Simulation summary

## an adatom of P on free-standing monolayer 2H-WSe2
rev-vdW-DF2 results
remark: the same atoms are lower as another defect; not checked against measurements
formation energy when neutral (from black P): 3.12 eV

## an adatom of Pt on free-standing monolayer 1T-HfS2
r2SCAN+rVV10 results
remark: not checked against measurements
uncharged-defect formation energy (μ_Pt from bulk fcc Pt): 1.47 eV